With r2SCAN+rVV10, we obtain for monoclinic SrCuSbSe3 (space group P21/m) a formation energy of -0.91 eV/atom.
Calculations on Na2HgPdCl6 (space group P1) with r2SCAN+rVV10 yield a formation energy of -1.29 eV/atom.
Calculations on monoclinic RbK5Cl6 (space group C2/m) with r2SCAN+rVV10 yield a formation energy of -2.28 eV/atom.
With r2SCAN, we obtain for Sc4In3 (space group R-3) a formation energy of -0.49 eV/atom.
Calculations on orthorhombic VMn2B4 (space group Immm) with r2SCAN yield a formation energy of -0.63 eV/atom.
With r2SCAN, we obtain for tetragonal NiAg2Zn5 (space group I4/mmm) a formation energy of -0.09 eV/atom.
Calculations on tetragonal Mg3Pt12Bi (space group P4/mmm) with r2SCAN yield a formation energy of -0.49 eV/atom.
Calculations on monoclinic CaNiIn (space group C2/m) with r2SCAN yield a formation energy of -0.37 eV/atom.
Calculations on hexagonal Ti6FeGa2 (space group P-62m) with r2SCAN yield a formation energy of -0.31 eV/atom.
Calculations on orthorhombic LaPdIn (space group Pnma) with r2SCAN yield a formation energy of -0.87 eV/atom.
With r2SCAN, we obtain for tetragonal Mg2Rh5PdB2 (space group P4/mbm) a formation energy of -0.46 eV/atom.
With r2SCAN, we obtain for NbSiSb (space group P4/nmm) a formation energy of -0.46 eV/atom.
With r2SCAN, we obtain for tetragonal V5Ru4Rh (space group P4/mmm) a formation energy of -0.31 eV/atom.
With r2SCAN, we obtain for monoclinic CrRh6Ir2 (space group C2/m) a formation energy of -0.07 eV/atom.
With r2SCAN, we obtain for cubic Ca12Zn6Sn (space group Im-3) a formation energy of -0.26 eV/atom.
Calculations on cubic NbSn (space group P213) with r2SCAN yield a formation energy of -0.11 eV/atom.
Calculations on rhombohedral SrPbIn2I6 (space group R3) with r2SCAN+rVV10 yield a formation energy of -0.94 eV/atom.
Calculations on tetragonal CeVAsO (space group P4/nmm) with r2SCAN yield a formation energy of -2.10 eV/atom.
Calculations on tetragonal CaSc (space group P4/nmm) with r2SCAN yield a formation energy of 0.13 eV/atom.
Calculations on orthorhombic ScCo (space group Cmcm) with r2SCAN yield a formation energy of -0.14 eV/atom.
Calculations on triclinic Tl2ZnNp3O12 (space group P-1) with r2SCAN+U yield a formation energy of -2.22 eV/atom.
Calculations on cubic CrFe12Ge3 (space group Pm-3m) with r2SCAN yield a formation energy of 0.03 eV/atom.
Calculations on Li6CdI8 (space group Fm-3m) with r2SCAN+rVV10 yield a formation energy of -1.23 eV/atom.
With r2SCAN, we obtain for monoclinic Na3Cu2IrO6 (space group C2/m) a formation energy of -1.20 eV/atom.